Calculated properties

a shorted capacitor of tetragonal (P4mm) KNbO3 (001) between Au(001) electrodes, 17 cation planes thick, ending in KO, fcc Au strained to fit the film, abrupt single-domain model by r²SCAN+rVV10 (remark: not checked against measurements) -> lower principal strain of the electrode to fit the film (positive if tensile) -3.5 %, higher principal strain of the electrode to fit the film (positive if tensile) -3.5 %
hydrogenated a-SiCN containing 39 atom % H (Si36N22C28H54 supercell), reaction Si-N + HF → Si-F + H-N of one molecule with one Si-N bond, for one typical Si–N bond of length 1.73 Å, Si bound to 1 H and 3 N, departing N bound to 3 Si, Si–N–Si angles of 100° and 131° to this bond by r²SCAN+rVV10 (remark: barely checked against measurements; the glass is a bond-switching model; probably about 0.2 eV too low, to judge by coupled cluster on molecules; the attacked bond doesn't fully break; a higher saddle may lie on the way) -> transition-state energy (relative to the free gas and the empty glass) 0.83 eV, activation barrier (from the molecule's lowest state beside the bond) 1.43 eV
InGaZnO4 (amorphous, bare surface), Al atom (in C4H10Al; bonded to 2 C, and to 2 O of the surface) of reacted AlEt3 (split into C4H10Al (on O) and C2H5 (on Ga)), adsorbate coverage of 0.86 per nm² by r²SCAN ΔSCF on r²SCAN+rVV10 geometries (remark: not checked against measurements; one small patch, and a learned potential made the glass; other products may be lower) -> core-level Al 2p3/2 binding-energy shift (relative to Al bonded to 3 C in gaseous AlEt3) -0.73 eV, initial-state part of the Al 2p3/2 shift (relative to Al bonded to 3 C in gaseous AlEt3) 0.41 eV, final-state (screening) part of the Al 2p3/2 shift (relative to Al bonded to 3 C in gaseous AlEt3) -1.14 eV
an O vacancy in amorphous Ga-Zn oxide (Ga:Zn = 5:1), mean over sites by HSE06 (relaxed in HSE06) (remark: a learned potential made the glass; not checked against measurements) -> lowest single-hop barrier (charge +2, the vacancy moves) 0.74 eV
OH-terminated amorphous HfO2 (6.7 OH nm⁻²), trichloro(propyl)silane adsorbed, lateral cell area: 1.19 nm² by r²SCAN+rVV10 (remark: not checked against measurements; includes a rearrangement of the surface; one patch of a glass that a learned potential made) -> molecular adsorption energy (negative if bound) -0.95 eV
gas-phase dissociation SiH3Ph → SiH2Ph + H by CCSD(T)//ωB97X-D3(BJ) (remark: not checked against measurements) -> bond dissociation energy at 0 K 3.84 eV
AlCl2(a) → AlCl(a) + Cl(a) on the Cu(111) facet by optB88-vdW//rev-vdW-DF2 (remark: this method puts whole depositions too far uphill) -> reaction energy (each species adsorbed separately) 0.25 eV
hydroxylated α-Al2O3(0001), with 5.1 terminal OH and 5.1 bridging OH per nm² by HSE06 ΔSCF on r²SCAN+rVV10 geometries -> core-level O 1s binding energy (interior line, about 6 Å deep, from the vacuum level, calibrated to one measured line) 536.49 eV
a free-standing (011) film of 8 cation layers cut from polar orthorhombic (Pca21) ZrO2, polar axis c, with 1 × (O²⁻ added on the positive face and O²⁻ taken off on the negative face) per 38 Å² cell by one-shot HSE06 on r²SCAN+rVV10 orbitals and geometries (remark: not checked against measurements; includes the effect of the field from its faces' net charge; it may have no barrier to the lower form; only metastable) -> excess energy per surface area (mean of both faces, relative to the crystal) 1.612 J/m², energy relative to the bulk monoclinic (P21/c) phase 538.2 meV per cation
zinc-blende GeSi (F-43m), Se replacing Ge (Se_Ge), chemical potentials referenced to the elemental phases by rev-vdW-DF2 with HSE06 band edges (remark: not checked against measurements) -> formation energy with Fermi level in mid gap 1.48 eV, most stable charge with Fermi level in mid gap 1 e
isolated K⁰–Zn⁰ atom pair, lowest-lying state found, measured from the free-atom dissociation limit by scalar-relativistic PBE0 (remark: not checked against measurements) -> interaction energy (0.2 Å apart) 10633.2 eV, interaction energy (0.25 Å apart) 6523.7 eV, interaction energy (0.3 Å apart) 4196.1 eV, interaction energy (0.35 Å apart) 2838.3 eV, interaction energy (0.4 Å apart) 2012.2 eV, interaction energy (0.45 Å apart) 1477.0 eV
the gas-phase dissociative electron attachment e⁻ + WCl4(OH) → WCl3(OH) + Cl⁻ by ωB97M-V//ωB97X-D3(BJ) (remark: not checked against measurements) -> thermochemical threshold energy at 0 K -0.50 eV
amorphous In-Ga-Zn oxide (In:Ga:Zn = 3:1:2), O atom (neighbours Zn at 2.00 Å (which has 4 O), In at 2.12 Å (5 O), In at 2.16 Å (4 O), Zn at 2.49 Å (5 O); 2.7 Å from the defect) at an O vacancy (charge +1; the missing O was bonded to 3 In and 1 Zn; nearest metals Zn at 1.7 Å, In at 2.1 Å, In at 2.4 Å, In at 2.7 Å and In at 3.4 Å) by LAK on r²SCAN geometries (remark: not checked against measurements; a learned potential made the glass; it may ionize in a larger cell; this form is never the stable one in HSE06) -> isotropic ¹⁷O hyperfine coupling -61.5 MHz, principal ¹⁷O hyperfine value (smallest in size) -45.8 MHz, principal ¹⁷O hyperfine value (middle in size) -46.0 MHz, principal ¹⁷O hyperfine value (largest in size) -92.8 MHz
WSi2, step along [1-10] on the (110) surface, C11b structure, unreconstructed, one layer high, from the vicinal (2 2 -1) surface with terraces 15.6 Å wide, third lowest-energy edge termination in PBEsol at midway chemical potentials, whose least coordinated atom is W with 5 neighbours, with 1 fewer Si atom per period than the crystal and its terraces would have, for the W atom with 5 neighbours within 3.13 Å by DFT (PBEsol) -> outward displacement from the bulk site (normal to the vicinal surface) -0.16 Å, mean change in its bond lengths from the bulk -4.1 %, centre of its occupied d states (relative to the Fermi level) -2.08 eV
reaction SiH4* + Cl* → SiH3* + HCl* on Co/Si-terminated CoSi(100) precovered with 8.5 Cl per nm², simulation cell of 1.17 nm² in the surface plane by RPBE//rev-vdW-DF2 (remark: the surface itself rearranges; the layer rearranges into a higher form than its reference, and a lower one may exist; the barrier may be too high, as the path starts above the reactants' lowest state) -> activation barrier from the separately adsorbed reactants 2.80 eV
gaseous OsBr4⁺, doublet, cation of: osmium tetrabromide by ωB97X-D3(BJ) -> Os-Br distance (center to ligand) 2.280 Å, smallest Br-Os-Br angle 108 degrees, largest Br-Os-Br angle 110 degrees
beta-Si3N4 (0001) surface bearing 6.0 NH2 and 6.0 NH per nm², etch step (*N)2SiF2 + FNO(g) → (*N)SiF3 + *N(NO) (FNO breaking the Si-N back bond; once the site has reacted with 1 HF; the site also has a dative bond to *NH2), lateral cell area of 1.50 nm² by RPBE//r²SCAN+rVV10 (remark: not checked against measurements; other bonds change too) -> reaction energy (from the separated reactants to the product, at the best site found) 0.15 eV
elementary step NbI5(ads) + H(ads) → NbI4(ads) + HI(ads) on the Si-terminated (10-12) surface of NbSi2 by r²SCAN+rVV10//rev-vdW-DF2 (remark: the same calculation in rev-vdW-DF2 missed its lab check; further bonds break past the saddle) -> activation barrier from the separately adsorbed reactants 1.46 eV
reaction NH* → H* + N* on N-terminated ε-TaN(10-11) by optB88-vdW//rev-vdW-DF2 (remark: not checked against measurements) -> reaction energy (each species adsorbed separately) -0.07 eV
monoclinic HfO2 (P21/c) alloyed with Ti at 6.25% of the metal sites, epitaxial constraint: polar phase (111), biaxial strain +2%, orientation of lowest energy for this phase, 1 SQS, Hf30Ti2O64 by DFT-LDA (remark: not checked against measurements) -> energy relative to the polar Pca21 film -18.9 meV per formula unit
polar orthorhombic Pca2_1 phase of ZrO2 with 12.5% of its cations replaced by Y plane by plane in adjacent planes normal to its a axis and 3.12% of its O sites vacant for charge compensation, polarization flipped uniformly in a stress-free Zr28Y4O62 cell, Pbcm route with oxygen moving to the other side of the cation planes by r²SCAN+rVV10 (remark: not checked against measurements; the polar phase is strongly distorted; includes an atom's hop to another site) -> switching barrier 147.4 meV per formula unit, energy of the reversed state relative to the start, with the dopants left in place 13.9 meV per formula unit, spontaneous polarization (half the charge switched along c) 68.2 μC/cm²
amorphous indium gallium zinc oxide with an atomic ratio of In:Ga:Zn = 2:1:1, Zn atom (neighbours O at 1.92, 1.98, 1.99 and 2.06 Å; nearest metal Zn at 2.71 Å), quenched structure 6, no defects by HSE06 ΔSCF on r²SCAN geometries (remark: not checked against measurements; a learned potential made the glass) -> core-level Zn 2p binding-energy shift (relative to its element's mean in the defect-free film) -0.04 eV
alpha-quartz silica, C replacing O paired with Ga replacing Si (C_O–Ga_Si), charge -1, spin 1, about C1 symmetry, nucleus: Si with 3 O at 1.62 to 1.63 Å and 1 C at 1.77 Å, 1.77 Å from the atom with the most spin by r²SCAN on HSE06 geometries -> net spin on the atom (in its Voronoi cell) 0.063 electrons
an isolated pair of neutral Li and Zn atoms, lowest electronic state found, head-on collision, by centre-of-mass energy by scalar-relativistic ωB97M-V (remark: not checked against measurements) -> distance of closest approach (at 1000 eV) 0.2661 Å, distance of closest approach (at 3000 eV) 0.1576 Å